Computed values

Formula  Symmetry  Theory  Cell volume per atom [Å3/atom]
MgWSe4  P2/c  LDA  22.4
rhombohedral FeV3Ti2  R-3m  GGA-PBEsol  13.7